Calculations on a neutral Pd vacancy (site 3 of 3) in Ca2Pd4AlGe3 (P-4m2) (30-atom supercell, elemental reference states) with HSE06 (remark: doubtful: it includes the strain energy of another functional's geometry) yield a defect formation energy of 2.12 eV.
With mBEEF, we obtain for a neutral Sc vacancy (9-fold site) in Sc3IrGa3 (C2/m) (42-atom supercell, elemental reference states) (remark: doubtful: it includes the strain energy of another functional's geometry) a defect formation energy of 3.39 eV.
With PBEsol, we obtain for a neutral Ge vacancy (site 2 of 4) in SnSi5C2Ge4 (P3m1) (36-atom cell, from the pure elements) a defect formation energy of 2.13 eV.
With r2SCAN, we obtain for a neutral N vacancy (next to 1 Ge and 3 Zr) in Zr3Ge2SiN8 (Imm2) (28-atom supercell, elemental reference states) a defect formation energy of 2.81 eV.
Calculations on the neutral Hf self-interstitial in Hf2Mo2C3 (P-1) (35-atom supercell, elemental reference states) with r2SCAN+SOC (remark: doubtful: it includes the strain energy of another functional's geometry) yield a defect formation energy of 6.85 eV.
With mBEEF, we obtain for a neutral Se vacancy (next to 4 Sr and 2 Y) in Sr4YSe5 (I4/m) (30-atom supercell, elemental reference states) (remark: doubtful: it includes the strain energy of another functional's geometry) a defect formation energy of 4.74 eV.
Calculations on a neutral Bi interstitial in Y6PdBi2 (P31m) (27-atom cell, from the pure elements) with r2SCAN-L (remark: doubtful: it includes the strain energy of another functional's geometry) yield a defect formation energy of 0.00 eV.
Calculations on a neutral C vacancy in MgV4GaC2 (P-6m2) (32-atom supercell, elemental reference states) with HSE06 (remark: doubtful: it includes the strain energy of another functional's geometry) yield a defect formation energy of 3.20 eV.
Calculations on a neutral vanadium vacancy in VCl3 (vanadium(III) chloride) (P-31m) (in the vanadium-rich limit, using a cell of 24 atoms) with rVV10 yield a defect formation energy of 3.49 eV.
With PBEsol, we obtain for neutral antisite Hf on the Ti sublattice (site 2 of 2) in HfTi4MoN6 (C2/m) (36-atom supercell, elemental reference states) a defect formation energy of 0.19 eV.
With GAM, we obtain for neutral antisite Co on the Fe sublattice (6-fold site) in FeCo2 (R3m) (in the iron-rich limit, using a cell of 24 atoms) (remark: doubtful: it includes the strain energy of another functional's geometry) a defect formation energy of -0.36 eV.
With TM, we obtain for neutral antisite Hg on the Te sublattice in Cd2HgSeTe2 (C2) (24-atom supercell, elemental reference states) (remark: doubtful: it includes the strain energy of another functional's geometry) a defect formation energy of 1.53 eV.
With r2SCAN, we obtain for a neutral Mn vacancy in MnRuIrGa (R3m) (32-atom cell, from the pure elements) a defect formation energy of 2.91 eV.
Calculations on the neutral O self-interstitial in Fe2ZrO5 (Cmcm) (48-atom supercell, elemental reference states) with OFR2 (remark: doubtful: it includes the strain energy of another functional's geometry) yield a defect formation energy of 0.45 eV.
Calculations on neutral antisite Rh on the vanadium sublattice in Hf2V3Rh (R-3m) (24-atom supercell, elemental reference states) with PET-OMat-S (machine-learned potential) yield a defect formation energy of -1.20 eV.
Calculations on a neutral Ti-on-Ge antisite (site 2 of 2) in HfTiGe2O8 (Imm2) (24-atom cell, from the pure elements) with r2SCAN+D3(BJ) yield a defect formation energy of -4.76 eV.